Computed values

| Formula | Space group | Functional | Result |
|---|---|---|---|
| monoclinic Mn2Pd3Cu2 | C2/m | r²SCAN | orbital-resolved DOS at EF for Mn 3d (eV⁻¹ per Mn atom) 0.23; orbital-resolved DOS at EF for Pd 4d (eV⁻¹ per Pd atom) 0.23; orbital-resolved DOS at EF for Cu 3d (eV⁻¹ per Cu atom) 0.12 |
| rhombohedral Eu3PaO6 | R-3 | r²SCAN | mean atomic volume 17.0 A^3/atom |
| BaSrCdBiAs | Cmc21 | HSE | calculated direct gap Eg^dir 0.59 eV; calculated band gap including spin-orbit coupling 0.32 eV; calculated Eg^dir (with SOC) 0.34 eV |
| trigonal Ba3MgGe2O8 | P-3m1 | r²SCAN | electron eff. mass (ab plane) 0.41 m₀; electron m* (∥ c) 0.40 m₀ |